Calculated properties

W8Cr (space group I4/mmm), dilute Ta solute | DFT-r2SCAN | enthalpy of dissolution per Ta atom: -0.85 eV | enthalpy of solution of Ta at saturation: -0.40 eV | Ta impurity relaxation volume Ω<sub>rel</sub>: 5.8 Å3
N4 Sc1 Zr5 (space group C2/m, #12), dilute Ta dopant | DFT-r2SCAN | enthalpy of dissolution per Ta atom: 0.58 eV | enthalpy of solution of Ta at saturation: 0.58 eV | Ta impurity relaxation volume Ω<sub>rel</sub>: -4.9 Å3
Co1 Ga1 Ge2 (space group Cmcm, #63), dilute Ta dopant | DFT-r2SCAN | enthalpy of dissolution per Ta atom: -0.35 eV | enthalpy of solution of Ta at saturation: 0.86 eV | Ta impurity relaxation volume Ω<sub>rel</sub>: 0.7 Å3
Co4 Fe1 Ga1 (space group C2/m, #12), dilute Ta dopant | DFT-r2SCAN | enthalpy of dissolution per Ta atom: -0.13 eV | enthalpy of solution of Ta at saturation: 0.83 eV | Ta impurity relaxation volume Ω<sub>rel</sub>: 5.0 Å3
alpha-Zr<sub>5</sub>Si<sub>4</sub>, dilute Ta dopant | DFT-r2SCAN | enthalpy of dissolution per Ta atom: -0.57 eV | enthalpy of solution of Ta at saturation: -0.08 eV | Ta impurity relaxation volume Ω<sub>rel</sub>: -6.6 Å3
Al1 Rh5 Ti2 (space group Pbam, #55), dilute Ta dopant | DFT-r2SCAN | enthalpy of dissolution per Ta atom: -1.75 eV | enthalpy of solution of Ta at saturation: -0.07 eV | Ta impurity relaxation volume Ω<sub>rel</sub>: 2.5 Å3